When Se at the O position (Se_{O}) in monoclinic hafnia [P21/c] (charge state +3, total spin 1/2, O site with CN = 3 (avg. O–Hf 2.08 Å), point group ≈ C1) is calculated with r2SCAN on HSE06 geometries (remark: this charge is never the stable one), the integrated spin density summed over all Hf sites is 0.05 electrons, the integrated spin density summed over all O sites is 0.50 electrons and the integrated spin density summed over all Se sites is 0.45 electrons. We ran HSE06 hybrid DFT on N on O's site next to Y on Hf's site in HfZrO4 [Pc] (polar orthorhombic phase, Hf and Zr in alternate (001) planes, charge +3, spin 1/2, on the O site with 2 Hf and 1 Zr at a mean 2.11 Å, about C1 symmetry) and found that its integrated spin density summed over all Hf sites is 0.01 electrons, its integrated spin density summed over all N sites is 0.55 electrons, its integrated spin density summed over all O sites is 0.41 electrons, its integrated spin density summed over all Y sites is 0.02 electrons and its integrated spin density summed over all Zr sites is 0.02 electrons.